First-principles data

When gaseous GaMeF2⁻ (doublet, anion of: difluoro(methyl)gallium) is calculated with ωB97X-D3(BJ), the ZPVE is 1.046 eV, the lowest vibrational frequency in the harmonic approximation is 86 1/cm and the ω_max (harmonic) is 3127 1/cm.

When an In atom (bonded to 4 O; 3.78 Å from the defect) at an O vacancy (charge 0; the missing O was bonded to 1 In and 2 Ga; nearest metals Ga at 1.6 Å, In at 2.2 Å, Ga at 3.1 Å, Ga at 3.7 Å and In at 3.8 Å) in amorphous In-Ga oxide (In:Ga = 1:1) is calculated with DFT (r2SCAN) (remark: not checked against measurements; a learned potential made the glass; with the core hole its sign may differ), the In 1s BE shift (initial state only) vs. mean In BE of the defect-free film is -0.28 eV and the In 1s binding energy shift in the initial-state approximation, relative to the same atom without the defect is 0.05 eV.